Simulation summary

At the HSE06+D3(BJ) level, Hf_Mo near the interface of monolayer MoS2 capped with amorphous HfO2 (3.0 Å into the monolayer MoS2 from interface 2, at a site bonded to 6 S, Fermi level at the VBM of monolayer MoS2, against hcp Hf and bcc Mo) (remark: one site in one model; a hybrid's energy for a metal is a doubtful reference; not checked against measurements) shows an E^f (q = +1) of -0.69 eV, an E^f (q = -1) of 0.14 eV and an E^f (q = -2) of 1.30 eV.
According to DFT (r2SCAN), a vacancy–Si defect pair (v(C)–Si(C)) in diamond (carbon) (net spin 2 μB at charge 0 and 1 μB at charge -1) has a mass-weighted displacement ΔQ between charge states 0 and -1 of 0.21 amu^½ Å and a maximum atomic displacement between charge states 0 and -1 of 0.03 Å.
At the hybrid DFT (HSE06) level, Mo-site Rh (Rh(Mo)) in 2H-molybdenum(IV) selenide shows a zero-phonon line (ZPL) for hole capture at q = -1 of 0.96 eV, a dFC (hole capture, initial charge state -1) of 0.10 eV, a mean phonon energy Eph for capture of a hole by the -1 charge state of 21 meV, a lower bound on the Huang–Rhys factor S for hole capture in charge state -1 of 4.5, a classical activation barrier to radiationless hole capture at a centre of charge -1 of 1.97 eV and a photoluminescence peak energy for radiative recombination of a valence-band hole with the defect in charge state -1 of 0.87 eV.
According to r2SCAN ΔSCF, a-Ga-Zn-O (cation ratio Ga:Zn = 1:2) (defect-free, quenched sample 3) (remark: such values missed their lab check; a learned potential made the glass) has an offset of the mean oxygen 1s minus gallium 2p binding-energy difference from the crystalline beta-Ga2O3 value of -0.10 eV and a mean O 1s − Zn 2p core-level binding energy difference minus that of crystalline ZnO of -0.10 eV.
According to rev-vdW-DF2, Ru(Me-amd)2(CO)2 adsorbed on Al/Ru-terminated RuAl(110) (Me-amd: N,N'-dimethylacetamidinate) (remark: this method missed its lab check; some starts fell apart, so it may be short-lived) has an E_ads (negative if bound) of -4.29 eV and a formation energy referenced to solid Ru and gas-phase CH4, NH3, H2O and H2 of 8.85 eV.
At the RPBE on rescaled r2SCAN geometries level, a freestanding (100) thin film (t = 0.69 nm) of niobium monoarsenide (NbAs) [I41md, #109] (4 atomic layers, with 2.4 O atoms/nm² adsorbed in an ordered layer on the top face) (remark: this method missed its lab check on elements' work functions) shows a WF (avg. of top and bottom faces) of 4.44 eV.
According to DFT (r2SCAN), Hf at the coincidence interface of Ru(0001) with O-terminated α-quartz SiO2(0001) (most stable site, one solute atom per 0.82 nm², matched at 13:4 surface cells, rotated by 13.9°, SiO2 strained by -0.9% and -0.9%) (remark: an idealized interface, with no sites tried inside the SiO2) has a d_min(Hf-O) at the Hf solute of 2.06 Å, a Bader charge of the Hf solute of 2.29 e and a Voronoi atomic volume of segregated Hf of 13.8 Å³.
According to hybrid DFT (HSE06), In on Sn's site next to N on O's site in rutile SnO2 [P42/mnm] (charge +3, spin 1/2, about C1 symmetry, nucleus: Sn with 6 O at 2.02 to 2.24 Å, 3.1 Å from the atom with the most spin) has a Voronoi spin population of the atom of 0.008 electrons, a s-orbital spin population in the atom's PAW sphere of 0.005 electrons, an atomic p spin population ρp (PAW sphere) of 0.005 electrons and an integrated d spin density inside the atomic PAW sphere of 0.003 electrons.
According to LAK with a full core hole on r2SCAN geometries, an O atom (neighbours Ga at 1.83 Å (which has 4 O), Ga at 1.87 Å (5 O), Ga at 1.88 Å (4 O)) in amorphous Ga-Zn oxide (Ga:Zn = 5:1) (defect-free, quenched sample 4, 1 eV broadening, energy scale calibrated to ZnO's measured peak) (remark: not checked against measurements; a learned potential made the glass) has a σ_peak (O K-edge absorption, 1st of 2 peaks) of 1.62 Mb and a maximum cross-section σ_max of O K-edge absorption peak 2 of 2 of 0.83 Mb.
At the ωB97X-D3(BJ) level, gaseous LaCl3(py) (name: trichloro(pyridine)lanthanum) shows a Hirshfeld charge of the lanthanum atom of 0.75 e, a lowest net atomic charge on Cl from Hirshfeld population analysis of -0.36 e, a max. Hirshfeld charge on one Cl atom of -0.35 e and a HPA charge on the py ligand of 0.31 e.
According to DFT (r2SCAN), interstitial N (N(i)) diffusion in pentatitanium trisilicide (Ti5Si3) [P63/mcm, #193] (at the highest saddle for diffusion along [001], N next to 3 Ti) has a lower vibrational energy ħω of N perpendicular to the migration path (host atoms fixed) of 72 meV and a ħω of N (stiffer of two modes perpendicular to the path, fixed host) of 72 meV.
According to DFT (r2SCAN), an O atom (bonded to 3 In and 1 Zn; 2.92 Å from the defect) at an O vacancy holding one H (charge -1; as H on metal; the missing O was bonded to 3 In and 1 Zn; nearest metals In at 2.1 Å, In at 2.1 Å, Zn at 2.2 Å, In at 2.6 Å and Zn at 3.7 Å) in amorphous In-Ga-Zn oxide (In:Ga:Zn = 10:1:1) (remark: not checked against measurements; a learned potential made the glass; it may ionize in a larger cell; metals trap two of the electrons, and in HSE06 such forms are almost never as stable as charge +1; without the cell's charged background, about 0.2 eV higher per unit of positive charge; with the core hole its sign may differ) has an O 1s XPS binding energy shift (initial-state approximation) referenced to the mean of all O sites in the defect-free film of 0.15 eV and an initial-state O 1s core-level shift (CLS) from the same atom's binding energy in the pristine structure of -0.05 eV.
According to DD-r2SCAN, a Zn–S defect pair (Zn(Ga)–S(O)) in beta-gallium sesquioxide [C2/m, #12] (in its lowest form at each charge) (remark: its two charges lie on unlike sites or axes; not checked against measurements) has a (1+/1-) charge transition level above the VBM of 2.63 eV, a d(ET − EV)/dp, +1/-1 level of 3 meV/GPa and a rate of change with pressure of EC − ET for the (+1/-1) level of 42 meV/GPa.
According to r2SCAN+rVV10, the reaction AlCH3(g) + H* → AlH(CH3)* (insertion in a surface bond) at a surface Si atom on hydrogen-terminated 4H-SiC(11-20) surface (1.07 nm² cell) (remark: its k-points omit Γ, so the gap may be too wide) has an energy of the slab's highest occupied state with respect to vacuum prior to reaction of -5.60 eV and an E_LUMO − E_vac of the slab before reaction of -1.64 eV.
According to hybrid DFT (HSE06), a regular Si-Si bond with added H and F near the interface of SiO2 on Si(001) (model 3) (1.6 Å into the Si from interface 1) (remark: one site in one model; one charge is only metastable; the passivant doesn't stay bonded at the defect; the defect moves or rebonds away from this site; its depth differs with its charge; this method missed its lab check) has an ε(+2/+1) − E_VBM, Si of -0.64 eV.
At the hybrid DFT (HSE06) level, an O vacancy with added N near the interface of amorphous Al2O3 on β-Ga2O3(-201) (1.1 Å into the amorphous Al2O3 from interface 1) (remark: one site in one model) shows a net spin polarization N↑ − N↓ in charge state +2 of 1 μ_B, a nearest-neighbor distance of the N atom, to O, charge state +2 of 1.340 Å, a q_IAO(N), charge state +2 of -0.37 e and a max. Hirshfeld spin per atom (N, q = +2) of 0.57 μ_B.
According to PBEsol on r2SCAN geometries, an extra Ag atom in amorphous La2O3 (mean over cells' lowest sites) (remark: not checked against measurements; a learned potential made the glass; this method may prefer other sites) has a (1+/1-) charge transition level above the VBM of 1.86 eV.
According to r2SCAN molecular dynamics, one impact of a neutral 5 eV Cl atom on single free-standing layer of hexagonal BN (incident along the normal, aimed at a point 0.1 Å from the highest B atom, on a line that passes 0.10 Å from B at the top and 1.38 Å from N at the top, slab at 0 K, depths below the host's highest atom, negative above it) (remark: one trajectory, not a mean) has a potential energy change ΔV at 118.5 fs along the trajectory of 2.33 eV, a potential energy change ΔV at 160.4 fs along the trajectory of 2.22 eV and a potential energy change ΔV at 202.4 fs along the trajectory of 1.82 eV.
According to DFT (r2SCAN), In2O3 (space group Ia-3) with 6.25% of the In atoms replaced by P (1.9×10²¹ cm⁻³) (periodic array of neutral dopants, site beside 6 O, at the undoped r2SCAN lattice, site symmetry 2) (remark: the same calculation in HSE06 missed its lab check; the host is distorted throughout the cell) has a [m_opt(SOC) − m_opt(no SOC)]/m_opt(no SOC) for the rigid-band pristine host with the same number of electrons of 0.0 %.
According to HSE06 on r2SCAN geometries, rutile GeO2 (P42/mnm) doped with Cl on 3.12% of the O sites (2.2×10²¹ cm⁻³) (periodic array of neutral dopants, at the undoped r2SCAN lattice, no spin-orbit coupling) (remark: not checked against measurements) has a Fermi-surface band velocity as a fraction of the undoped band's, corrected for folding by the dopant superlattice of 0.96, a spectral weight of the unfolded band at the Fermi surface of 93 %, a Cl-projected weight of the band at EF of 2.9 % and a replaced-atom character of the undoped band at the Fermi surface of 1.4 %.
At the rev-vdW-DF2//r2SCAN+rVV10 level, the ligand transfer O* + Hhfac → O-H* + hfac*, which hands hfac to a top La atom (originally bonded to 6 O) on clean hexagonal La2O3(0001) surface (1.20 nm² cell) (remark: not checked against measurements) shows an energy of the product relative to the separated reactants of -1.96 eV.
According to transition-state theory with Eckart tunneling on r2SCAN-D4//ωB97X-D3(BJ), the gas-phase proton-transfer reaction SiH2(CH3)2 + H2 → SiH3CH3 + CH4 (remark: the same calculation in ωB97M-V missed its lab check on rates) has a log10 k at 100 °C (high-pressure limit, k in cm³ molecule⁻¹ s⁻¹) of -50.4, a log10 k at 200 °C (high-pressure limit, k in cm³ molecule⁻¹ s⁻¹) of -42.5, a log10 k at 300 °C (high-pressure limit, k in cm³ molecule⁻¹ s⁻¹) of -37.2 and a log10 k at 400 °C (high-pressure limit, k in cm³ molecule⁻¹ s⁻¹) of -33.5.
At the r2SCAN+rVV10 level, the band of the Mo-S stretch of S bonded to Ge and Mo (one mode per cell) at the reacting site after the step S-H* + MoO2Cl2 → S-MoO2Cl* + HCl on SH/H-terminated Ge(100)-(2×1) (one of each per dimer, all SH on the same side of the dimer row) (1.3 nm² cell) (remark: the product may have lower forms) shows an average bond length for the stretching mode of 2.262 Å and an axial component of the bond's Cartesian interatomic force constant of 15.1 eV/Å².
At the optB86b-vdW on r2SCAN geometries level, Zn migration by the vacancy mechanism in Ti2CN [I41/amd] (an ordered alloy, on Ti's site, paired with a vacancy of Ti) (remark: the same calculation in r2SCAN missed its lab check) shows an extrinsic diffusion activation energy (fixed vacancy concentration) of 3.94 eV.